First-principles data

LDA run on B1 lead telluride, (111) in-plane biaxial strain of +2.4%, no out-of-plane cell relaxation finished: min. optical phonon freq. at Γ (imag. as negative) = 15.49 cm⁻¹
PET-OMat-S (machine-learned potential) run on InAu2Sb3 in P3m1, #156 finished: min. optical phonon freq. at Γ (imag. as negative) = -27.16 cm⁻¹
PBE run on SnSiO4 in Cmmm, #65, at 8 gigapascals finished: min. optical phonon freq. at Γ (imag. as negative) = 120.9 cm⁻¹
SevenNet-0+D3(BJ) (machine-learned potential) run on cubic sodium tantalate, uniaxial strain ∥ [001]: +1.5% finished: min. optical phonon freq. at Γ (imag. as negative) = -118.0 cm⁻¹
SevenNet-l3i5 (machine-learned potential) run on HgZnSeTe in R3m, -2% biaxial strain in the (10-10) plane finished: min. optical phonon freq. at Γ (imag. as negative) = 26.52 cm⁻¹
Tersoff (force field) run on GeSi3 in Pmn21, #31, +1.5% (001) biaxial strain finished: min. optical phonon freq. at Γ (imag. as negative) = 133.9 cm⁻¹
SevenNet-0 (machine-learned potential) run on CdSnO3 (cadmium metastannate) in Cm, #8 finished: min. optical phonon freq. at Γ (imag. as negative) = 41.40 cm⁻¹
PBE run on cubic STO finished: min. optical phonon freq. at Γ (imag. as negative) = -131.2 cm⁻¹, average high-frequency dielectric constant = 6.336, zero-frequency electronic refractive index (directional average) = 2.517, ne − no = 0.000; vs expt.: electronic permittivity = 6.2 (square of refractive index), refractive index = 2.41 (cubic, 298 K); SrTiO3 (phase not stated): size of the birefringence = 0.0024 (single crystal, fully 18O-substituted, approximate low-temperature maximum, under 1.40 kV/cm along [110], rotating analyzer)
GFN1-xTB (tight binding) run on CuPt-ordered Ga2PAs in R3m, +1.5% biaxial strain in the (11-20) plane finished: min. optical phonon freq. at Γ (imag. as negative) = 60.68 cm⁻¹
EAM (force field) run on Fe2PtCo in Pmmm, #47 finished: min. optical phonon freq. at Γ (imag. as negative) = 86.83 cm⁻¹
PBE run on SnGeO4 in Cmmm, #65, at 5 gigapascals finished: min. optical phonon freq. at Γ (imag. as negative) = 102.8 cm⁻¹
vdW-DF run on NaReO4 (sodium perrhenate) in I41/amd, #141 finished: min. optical phonon freq. at Γ (imag. as negative) = -57.47 cm⁻¹